Computed values

r2SCAN+rVV10 gives Rb2LiIrH6 (space group #225) a calculated density of 4.69 g/cm³, an energy above the convex hull of competing phases of 119 meV atom⁻¹ and an E_coh per atom of 2.88 eV/atom.